When an ordered monolayer of the alkyne C10H18 (Si-H* + R-C≡CH → Si-CH=CHR*, R = octyl) on H-capped Si(111) (every first-layer Si bearing a single H) (2-molecule cell, 3.13 molecules/nm²) is calculated with optB88-vdW on rev-vdW-DF2 geometries (remark: not checked against measurements), the reaction energy per molecule relative to the uncoated surface and gas-phase molecules (negative = favorable) is -2.76 eV.

We ran r²SCAN+rVV10 on α-quartz SiO2(0001) with 9.7 OH per nm² before adsorption, all in geminal Si(OH)2 pairs, after taking up 0.7 HF per nm² (1.44 nm² surface cell) and found that its mean Bader charge on the unmodified surface, lifted O bonded to 1 added H is -1.50 e and its average Bader charge after modification on lifted surface O bonded to 1 added H is -1.20 e.

We ran ωB97M-V//ωB97X-D3(BJ) on gaseous AuMe2 (name: dimethylgold) and found that its E(cation//cation) − E(cation//neutral) is -1.14 eV and its anion energy change on optimisation from the neutral molecule's geometry is -0.93 eV.

We ran DD-r²SCAN on Si incorporated on the La sublattice next to an O interstitial in A-type lanthanum oxide (minimum-energy configuration at every charge state) (remark: the pair may not be bound; not checked against measurements) and found that its algebraically smallest eigenvalue of P_ij, the elastic dipole tensor, in the +1 charge state with E_F at the valence-band edge (positive if the crystal expands) is -5.0 eV, its middle principal elastic dipole moment at charge +1, Fermi level at VBM (sign convention: positive expands the crystal) is -0.3 eV and its most positive principal value of the elastic dipole tensor for charge state +1, Fermi level pinned at the VBM (positive for an expansive defect) is 14.6 eV.

When a slab model of the orthorhombic Pca21 HfO2 (011) surface (free-standing, 8 cation layers) (clean slab at -3% equibiaxial strain, polar axis along [001]) is calculated with r²SCAN+rVV10 (remark: not checked against measurements; it may have no barrier to the lower form; only metastable), the average bond distance in metal layer 7 counting from the positively polarised surface is 2.102 angstrom and the average bond distance in metal layer 8 counting from the positively polarised surface is 2.064 angstrom.

We ran r²SCAN with HSE06 band edges + a polaron self-interaction correction on Ba incorporated on the Si sublattice in beta-silicon nitride (space group P63/m, hexagonal) (growth conditions chosen to minimise the dopant's formation energy, chemical potentials of -2.52 eV (Ba) and -1.6 eV (Si) referenced to the elements) (remark: not converged with the cell's size; not checked against measurements) and found that its ΔE_f(q = -1) with the Fermi energy at the VBM is 10.02 eV.

We ran transition-state theory on r²SCAN+rVV10 on the reaction Ru(EtCp)* + H2 → RuH* + EtCpH on hydroxylated monoclinic ZrO2(-111), with 4.5 bridging OH per nm², carrying the product of O-H* + Ru(EtCp)2 → O-Ru(EtCp)* + EtCpH (A = 1.33 nm², P = 10 Pa) (remark: not checked against measurements; the precursor's own reaction is doubtful) and found that its Arrhenius activation energy for product desorption into the gas phase at 250 °C is 2.81 eV, its log10 A (s⁻¹) for desorption of the gaseous product at 250 °C is 19.1 and its 250 °C desorption rate constant of the gaseous product, as log10(k/s⁻¹) is -8.0.

We ran optB88-vdW//rev-vdW-DF2 on the decomposition of surface-bound AlI2 to surface-bound AlI and iodine adatom on Mo(321) (remark: the same calculation in rev-vdW-DF2 missed its lab check; a bond is so stretched that an adsorbate may be little more than its pieces; no saddle, as the path falls straight to the products; the top lies below the separated reactants or products) and found that its activation energy along the proposed path, from the adsorbed reactant is -0.08 eV.

When a Ga atom (bonded to 5 O at 1.83 to 2.18 Å) in amorphous Ga-Zn oxide (Ga:Zn = 5:1) (defect-free, quenched sample 1) is calculated with r²SCAN (remark: such values missed their lab check; a learned potential made the glass), the nuclear quadrupole coupling constant C_Q of ⁷¹Ga is 23.1 MHz and the EFG asymmetry parameter η is 0.83.

When an isolated neutral Si–Fe atom pair (lowest-lying electronic state obtained) is calculated with scalar-relativistic r²SCAN, the HOMO eigenvalue at an interatomic distance of 0.2 Å is -4.71 eV, the HOMO eigenvalue at an interatomic distance of 0.25 Å is -3.17 eV, the HOMO eigenvalue at an interatomic distance of 0.3 Å is -5.55 eV, the HOMO eigenvalue at an interatomic distance of 0.35 Å is -5.47 eV, the HOMO eigenvalue at an interatomic distance of 0.4 Å is -5.23 eV and the HOMO eigenvalue at an interatomic distance of 0.45 Å is -4.69 eV.

When a Zn atom (bonded to 4 O and 1 H; to 4 O without the defect; 2.02 Å from the defect) at an O vacancy holding two H (charge 0; as two H on metals; the missing O was bonded to 1 In, 2 Ga and 1 Zn; nearest metals Zn at 1.9 Å, Ga at 2.0 Å, In at 2.2 Å, Ga at 3.0 Å and Ga at 3.2 Å) in amorphous oxide with a metal composition of In:Ga:Zn = 1:2:1 is calculated with HSE06 on r²SCAN geometries (remark: such values missed their lab check; a learned potential made the glass; includes a lasting rearrangement of the glass; the sign means little, as η is near 1), the C_Q(⁶⁷Zn) is -23.8 MHz.

When L10 PtZn (single-crystalline, (101) top surface, I ∥ [010], specularity parameter p = 0 at all surfaces) is calculated with r²SCAN + a Boltzmann size-effect model (remark: not checked against measurements; its bulk resistivity comes from a calculation that missed its lab check), the electrical resistivity as a 5 nm thin film at 295 K is 14.1 uOhm cm, the electrical resistivity as a 10 nm thin film at 295 K is 9.57 uOhm cm and the electrical resistivity as a 20 nm thin film at 295 K is 6.92 uOhm cm.